compound	system	functional	remark	net growth per cycle (GPC) of Ru at 200 °C [atoms/nm²]	net growth per cycle (GPC) of Ru at 300 °C [atoms/nm²]	net growth per cycle (GPC) of Ru at 400 °C [atoms/nm²]
two-step (AB) thermal ALD of Ru on single-crystal Ru(0001), A = Ru(CH2CHCHCH2)(CO)3, B = HCHO	doses: 10 Pa for 2 s then 100 Pa for 10 s, with 5 s purges	a mean-field microkinetic model on r2SCAN+rVV10//rev-vdW-DF2 (worse than guessing on published processes)	this model missed its lab check; the precursor already loosens a ligand as it lands; the model has no sink for the precursor's carbon, so any that stays limits growth; no growth of Ru, with solid C favoured; that may be false, as this functional puts deposition too far uphill	0.00	0.00	0.047